Formula  Symmetry  System  Theory  Remark  Result
α-Al₂O₃  -  C replacing O adjacent to La replacing Al (C_{O}–La_{Al}), charge -1, spin 1/2, about C1 symmetry, nucleus: O with 4 Al at 1.85 to 1.95 Å, 2.67 Å from the atom with the most spin  DD-PBE0 on HSE06 geometries  -  isotropic ¹⁷O HFCC -21.0 MHz; electron–nuclear dipolar coupling constant T for ¹⁷O (A∥ = A_iso + 2T) -3.57 MHz; quadrupolar coupling constant χ of oxygen-17 2.09 MHz; local spin population from Voronoi analysis 0.025 electrons
ordered Hf₀.₅Zr₀.₅O₂  Pc  Ta replacing Hf (Ta_{Hf}), polar orthorhombic phase, Hf and Zr in alternate (001) planes, charge -2, spin 1/2, about C1 symmetry, nucleus: O with 2 Zr at 2.03 to 2.12 Å and 1 Ta at 2.06 Å, 2.06 Å from the atom with the most spin  HSE  this charge is never the stable one  isotropic ¹⁷O HFCC -1.65 MHz; electron–nuclear dipolar coupling constant T for ¹⁷O (A∥ = A_iso + 2T) -5.10 MHz; quadrupolar coupling constant χ of oxygen-17 2.46 MHz; EFG asymmetry parameter η 0.41; local spin population from Voronoi analysis 0.050 electrons; p contribution to the site's PAW-sphere spin magnetisation 0.014 electrons
monoclinic Ga₂O₃  -  Os replacing Ga (Os_{Ga}), charge +2, spin 3/2, on the Ga site with 6 O at a mean 2.00 Å, about Cs symmetry, nucleus: O with 2 Ga at 1.89 Å and 1 Os at 1.94 Å, 1.94 Å from the atom with the most spin  PBEsol on HSE06 geometries  -  isotropic ¹⁷O HFCC -1.99 MHz; electron–nuclear dipolar coupling constant T for ¹⁷O (A∥ = A_iso + 2T) -5.67 MHz; quadrupolar coupling constant χ of oxygen-17 5.58 MHz; local spin population from Voronoi analysis 0.170 electrons
tetragonal GeO₂  -  As replacing Ge adjacent to As replacing Ge (As_{Ge}–As_{Ge}), charge +1, spin 1/2, about C2v symmetry, nucleus: O with 3 Ge at 1.87 to 1.90 Å, 4.34 Å from the atom with the most spin, mean of 2 alike  r2SCAN on HSE06 geometries  this charge is never the stable one; in a test radical the isotropic part was over 25% off the all-electron value  isotropic ¹⁷O HFCC -20.6 MHz; electron–nuclear dipolar coupling constant T for ¹⁷O (A∥ = A_iso + 2T) -1.33 MHz
hexagonal La₂O₃  -  Zr replacing La adjacent to interstitial H (Zr_{La}–Hᵢ), charge +1, spin 1/2, about C1 symmetry, nucleus: O with 1 Zr at 2.17 Å and 3 La at 2.48 to 2.57 Å, 2.52 Å from the atom with the most spin  PBEsol on HSE06 geometries  this charge is never the stable one  isotropic ¹⁷O HFCC -9.17 MHz; electron–nuclear dipolar coupling constant T for ¹⁷O (A∥ = A_iso + 2T) -3.99 MHz; quadrupolar coupling constant χ of oxygen-17 -0.81 MHz; local spin population from Voronoi analysis 0.033 electrons
m-HfO₂  -  Rh replacing Hf (Rh_{Hf}), charge -2, spin 1/2, about C1 symmetry, nucleus: O with 3 Hf at 2.07 to 2.12 Å, 2.81 Å from the atom with the most spin  HSE  -  isotropic ¹⁷O HFCC -3.45 MHz; electron–nuclear dipolar coupling constant T for ¹⁷O (A∥ = A_iso + 2T) -1.08 MHz; quadrupolar coupling constant χ of oxygen-17 2.31 MHz; EFG asymmetry parameter η 0.36; local spin population from Voronoi analysis 0.006 electrons; p contribution to the site's PAW-sphere spin magnetisation 0.003 electrons
monoclinic ZrO2  P21/c  Ga on Zr's site, charge +1, spin 1, about C1 symmetry, nucleus: O with 1 Ga at 1.98 Å and 3 Zr at 2.24 to 2.41 Å, 2.86 Å from the atom with the most spin  DD-PBE0 on HSE06 geometries  a lower, rearranged state exists  isotropic ¹⁷O HFCC -3.01 MHz; electron–nuclear dipolar coupling constant T for ¹⁷O (A∥ = A_iso + 2T) -4.31 MHz; quadrupolar coupling constant χ of oxygen-17 -2.80 MHz; local spin population from Voronoi analysis 0.055 electrons
rock-salt MgO  -  Ga replacing Mg adjacent to interstitial H (Ga_{Mg}–Hᵢ), charge +1, spin 1/2, about C4v symmetry, nucleus: O with 5 Mg at 2.11 to 2.20 Å and 1 Ga at 2.12 Å, 2.56 Å from the atom with the most spin, mean of 4 alike  r2SCAN on HSE06 geometries  this charge is never the stable one; in a test radical the isotropic part was over 25% off the all-electron value  isotropic ¹⁷O HFCC -81.4 MHz; electron–nuclear dipolar coupling constant T for ¹⁷O (A∥ = A_iso + 2T) -12.5 MHz